- rhombohedral Sc3VRu4 intermetallic (R-3m), +1.5% equibiaxial strain in (0001), other strain components zero: OFR2 electronic DOS in a window of about ±0.2 eV centered on the Fermi energy 0.623 states/eV per atom
- YZnSn2 (P4/nmm): PBEsol electronic DOS in a window of about ±0.2 eV centered on the Fermi energy 0.412 states/eV per atom
- orthorhombic Mo3Co3Ni2 intermetallic (Pmm2): PBEsol electronic DOS in a window of about ±0.2 eV centered on the Fermi energy 1.085 states/eV per atom, spin polarization ratio near the Fermi energy -28.10 %, GH 73.49 GPa, VRH-averaged elastic modulus E 200.5 GPa, maximum spin magnetic moment on a single atom 1.463 μ_B, ν_VRH 0.364
- monoclinic NaInAs (sodium indium arsenide) (C2/m), under biaxial strain of -0.5% in the (001) plane: BLYP electronic DOS in a window of about ±0.2 eV centered on the Fermi energy 0.074 states/eV per atom
- cubic Pd7Sn intermetallic (Fm-3m): WC electronic DOS in a window of about ±0.2 eV centered on the Fermi energy 1.236 states/eV per atom
- rhombohedral RuPdGe2Si2 (R-3m), at the lattice parameters of RuNiGe2Si2: WC electronic DOS in a window of about ±0.2 eV centered on the Fermi energy 0.375 states/eV per atom
- rhombohedral Ta4C3P (R-3m): HSE06 electronic DOS in a window of about ±0.2 eV centered on the Fermi energy 0.309 states/eV per atom
- orthorhombic Nb4ReMo intermetallic (Cmmm): r2SCAN electronic DOS in a window of about ±0.2 eV centered on the Fermi energy 0.566 states/eV per atom
- cubic Fe3CoN4 (iron cobalt nitride) (P-43m), under biaxial strain of +1% in the (001) plane: PBEsol electronic DOS in a window of about ±0.2 eV centered on the Fermi energy 0.537 states/eV per atom, ΔE vs. the undeformed cell 1.583 meV/atom, mean biaxial stress (tension positive) 2.791 GPa
- orthorhombic CoPd4In intermetallic (Cmmm): PBEsol electronic DOS in a window of about ±0.2 eV centered on the Fermi energy 0.895 states/eV per atom, spin polarization ratio near the Fermi energy -56.30 %, GH 60.08 GPa, VRH-averaged elastic modulus E 162.1 GPa, maximum spin magnetic moment on a single atom 1.815 μ_B, ν_VRH 0.349
- rhombohedral KSmS2 (potassium samarium sulfide) (R-3m): PBEsol electronic DOS in a window of about ±0.2 eV centered on the Fermi energy 2.165 states/eV per atom, Fermi velocity averaged over the Fermi surface 0.509 10⁵ m/s, spin polarization ratio near the Fermi energy 100 %, maximum spin magnetic moment on a single atom 5.153 μ_B
- tetragonal Fe5CoRh2 intermetallic (I4/mmm), under biaxial strain of -2.25% in the (001) plane: WC electronic DOS in a window of about ±0.2 eV centered on the Fermi energy 0.775 states/eV per atom, spin polarization ratio near the Fermi energy -45.15 %, maximum spin magnetic moment on a single atom 2.864 μ_B
- cubic CoFe7 intermetallic (Fm-3m), at the lattice parameters of CoCu7: HSE06 electronic DOS in a window of about ±0.2 eV centered on the Fermi energy 0.634 states/eV per atom, spin polarization ratio near the Fermi energy -63.08 %, maximum spin magnetic moment on a single atom 3.158 μ_B
- tetragonal SrAg6Si2 (strontium silver silicide) (P4/mmm): PBEsol electronic DOS in a window of about ±0.2 eV centered on the Fermi energy 0.296 states/eV per atom, VRH-averaged elastic modulus E 102.8 GPa, elastic stiffness c11 148.6 GPa, elastic stiffness c12 47.33 GPa, elastic stiffness c13 83.73 GPa, elastic stiffness c44 54.84 GPa
- hexagonal Co6BGa2 (P-62m): MVS electronic DOS in a window of about ±0.2 eV centered on the Fermi energy 1.206 states/eV per atom, spin polarization ratio near the Fermi energy -81.66 %, maximum spin magnetic moment on a single atom 1.587 μ_B
- MgCu2WN4 (I-42m), +1.5% uniaxial strain along [100]: r2SCAN electronic DOS in a window of about ±0.2 eV centered on the Fermi energy 0.661 states/eV per atom, ΔE vs. the undeformed cell 0.748 meV/atom, uniaxial normal stress (compression negative) 1.313 GPa
- orthorhombic NiGe (Pnma), -0.5% uniaxial strain along [001]: r2SCAN electronic DOS in a window of about ±0.2 eV centered on the Fermi energy 0.264 states/eV per atom, ΔE vs. the undeformed cell 0.139 meV/atom, uniaxial normal stress (compression negative) -0.670 GPa
- trigonal discandium carbide (Sc2C) (P-3m1): MN12-SX electronic DOS in a window of about ±0.2 eV centered on the Fermi energy 0.586 states/eV per atom, Fermi velocity averaged over the Fermi surface 2.761 10⁵ m/s
- orthorhombic BaRhCoSnSi (Imm2), at the lattice parameters of SrRhCoSnSi: PBEsol electronic DOS in a window of about ±0.2 eV centered on the Fermi energy 0.505 states/eV per atom
- RhCo6Pt (P-6m2): r2SCAN electronic DOS in a window of about ±0.2 eV centered on the Fermi energy 0.744 states/eV per atom, spin polarization ratio near the Fermi energy -60.58 %, maximum spin magnetic moment on a single atom 1.976 μ_B
- trigonal Sc2CuIn3 intermetallic (P3m1): N12 electronic DOS in a window of about ±0.2 eV centered on the Fermi energy 0.430 states/eV per atom
- Ti2Cu2Co2ZnAl (P-4m2): PBEsol+SOC electronic DOS in a window of about ±0.2 eV centered on the Fermi energy 0.926 states/eV per atom
- VNb2S3Se3 (P3m1), on the lattice of TaNb2S3Se3: r2SCAN-L electronic DOS in a window of about ±0.2 eV centered on the Fermi energy 0.640 states/eV per atom, spin polarization ratio near the Fermi energy 29.79 %, maximum spin magnetic moment on a single atom 1.255 μ_B
- MAX-phase V2GaC, +2% equibiaxial strain in (0001), other strain components zero: TASK electronic DOS in a window of about ±0.2 eV centered on the Fermi energy 0.564 states/eV per atom
- tetragonal Zr2CoZn intermetallic (P4/mmm): rMS-RPBEl (remark: not the ground state; doubtful) electronic DOS in a window of about ±0.2 eV centered on the Fermi energy 0.770 states/eV per atom, Fermi velocity averaged over the Fermi surface 3.104 10⁵ m/s
- hexagonal Ti4NiGaN2 (titanium nickel gallium nitride) (P-6m2): PBEsol electronic DOS in a window of about ±0.2 eV centered on the Fermi energy 0.715 states/eV per atom
- tetragonal Sr2Zn3Al5 intermetallic (P-4m2): r2SCAN (remark: doubtful) electronic DOS in a window of about ±0.2 eV centered on the Fermi energy 0.324 states/eV per atom
- tetragonal Pt4NiCu5 intermetallic (P4/mmm), under biaxial strain of -1% in the (001) plane: LAK (remark: doubtful) electronic DOS in a window of about ±0.2 eV centered on the Fermi energy 0.807 states/eV per atom, spin polarization ratio near the Fermi energy -32.78 %, maximum spin magnetic moment on a single atom 0.727 μ_B
- hexagonal V2CTe (P6_3/mmc): LDA electronic DOS in a window of about ±0.2 eV centered on the Fermi energy 0.933 states/eV per atom
- orthorhombic ZrCo5 intermetallic (Cmmm): PBEsol electronic DOS in a window of about ±0.2 eV centered on the Fermi energy 0.902 states/eV per atom, spin polarization ratio near the Fermi energy -45.02 %, GH 89.84 GPa, VRH-averaged elastic modulus E 234.6 GPa, maximum spin magnetic moment on a single atom 1.377 μ_B, ΔE relative to F-43m 54.82 meV/atom
- VRe8 (I4/mmm): PBEsol electronic DOS in a window of about ±0.2 eV centered on the Fermi energy 0.964 states/eV per atom
- hexagonal In3Sn intermetallic (P6_3/mmc): r2SCAN (remark: doubtful) electronic DOS in a window of about ±0.2 eV centered on the Fermi energy 0.463 states/eV per atom